Simulation summary

crystal  symmetry  system  theory  remark  result
HfZrVN<sub>3</sub>  Imm2, no. 44  (010) surface plane, 8.9 Å film  r²SCAN  -  density of states within about 0.2 eV of the Fermi level 0.234 states/eV per atom; largest spin moment on one atom 2.007 μB
MgSc<sub>5</sub>N<sub>6</sub>  C2/m, no. 12  (010) surface plane, 4.7 Å film  r²SCAN  -  work function 3.80 eV
RbMoTeO<sub>6</sub>  P312, no. 149  (11-20) surface plane, 5.3 Å film  r²SCAN  -  mean distance to the nearest neighbour 1.949 Å; distance between the film's outermost nuclei 4.512 Å; shortest distance between two atoms 1.702 Å
CoNiCu<sub>2</sub>  R3m, no. 160  -  EAM (force field)  -  shear modulus (Hill average) 63.98 GPa; Young's modulus (Hill average) 166.7 GPa; elastic constant C11 255.1 GPa; elastic constant C12 99.82 GPa; elastic constant C13 74.37 GPa; elastic constant C33 262.9 GPa
TiCu3  P63/mmc  -  EAM (force field)  -  volume 13.3 Å³/atom
Rh4Al  I4/m  (110) surface, 4.2 Å film  GGA-PBEsol  -  surface energy 2.86 J/m2
InGaZnO<sub>4</sub>  R3m, no. 160  Ta<sub>Zn</sub> center, 1 in 4  WC  doubtful: it includes the strain energy of another functional's geometry  substitution energy 0.13 eV
TaNb<sub>3</sub>W<sub>3</sub>Mo  R3m, no. 160  vanadium substitutional on tantalum, 1 in 4  HSE  -  density of states within about 0.4 eV of the Fermi level 0.637 states/eV per atom
SrMgZnSb<sub>2</sub>O<sub>8</sub>  P3, no. 143  -  MACE-MPA-0 (machine-learned potential)  -  elastic Debye temperature 260.8 K
In2Ga6Se7S  Cm  -  HSE06+D3  -  mean spacing of the layers 8.302 Å
TiVO<sub>3</sub>  R3c, no. 161  -  TASK  -  largest spin moment on one atom 2.320 μB
AlSiCN  P3m1  (11-20) surface, 10.8 Å film  HSE  -  calculated band gap 2.95 eV